First-principles data

crystal, space group, case, method, remark, result
ordered Sn0.75Si0.25O2, C222, -, SevenNet-l3i5+D3(BJ) (machine-learned potential), -, cell volume per atom 13 Å³/atom
ZrWCoSi2, I-4m2, -, DFT (PBEsol), -, cell length a 3.732 Å; cell parameter along the c axis 10.72 Å; theoretical density 8.675 g/cc; average distance from each atom to its closest neighbor 2.461 Å; shortest bond length from Zr to its first coordination sphere 2.879 Å; maximum distance from Zr to its first-shell neighbors 2.879 Å
CrTa2, I4/mmm, -, SevenNet-0 (machine-learned potential), doubtful: it relaxed to a cell whose proportions differ from the given one's by over 8%, "stiffness matrix element C44 17.04 GPa; VRH Poisson's ratio 0.443; longitudinal sound speed in the polycrystalline material 4.155 km/s; speed of sound (shear waves, polycrystal) 1.328 km/s; elastic Debye temperature θD 177.7 K"
Ag2MgBaAs2O8, P-3, -, WC, -, calculated bandgap energy 1.7 eV
CuAuBr6, R-3, -2% biaxial strain in the (0001) plane, PET-OMat-S (machine-learned potential), -, cell volume per atom 28 Å³/atom
Sc3S2, R-3m, -3% biaxial strain in the (10-10) plane, r2SCAN meta-GGA, -, calculated bandgap energy 0.0 eV
PtFe2Mn3, P3m1, -, DFT-LDA, not the ground state, DOS near EF (about ±0.2 eV) 1.818 states/eV per atom; spin polarisation in the vicinity of the Fermi level 8.45 %; largest local magnetic moment (spin contribution) 2.885 μB
PbSr3O4, Pm-3m, on the lattice of Sr3CaO4, PBEsol+U, -, "VRH Poisson's ratio 0.288; longitudinal sound speed in the polycrystalline material 5.383 km/s; speed of sound (shear waves, polycrystal) 2.938 km/s; elastic Debye temperature θD 386.5 K"
In2Ga2SeTe3, R3m, -, SevenNet-l3i5 (machine-learned potential), -, bulk elastic modulus 41 GPa
CoRhScGe, F-43m, at 15 GPa, DFT (PBEsol), -, calculated bandgap energy 0.0 eV
Y2O2Te, I4/mmm, -1% biaxial strain in the (110) plane, r2SCAN meta-GGA, doubtful, electron effective mass m* 1.79 m0
Mg2HgCd2S4Se, C2, C2 order with 61% unlike pairs, DFT (PBEsol), -, calculated bandgap energy 0.0 eV
KClF6, R-3m, +1.6% biaxial strain in the (11-20) plane, r2SCAN meta-GGA, doubtful, hole effective mass (harmonic mean over directions) 4.180 m0
Fe2AgIn3, P4/mmm, -, DFT (PBEsol), -, cell volume per atom 17 Å³/atom
NiCoFe6, P-6m2, -, PBEsol+SOC, -, calculated bandgap energy 0.0 eV
Zn5RuSc, P4/mmm, -, DFT (PBEsol), -, lowest ω_opt(Γ) (< 0 if imaginary) 40.63 1/cm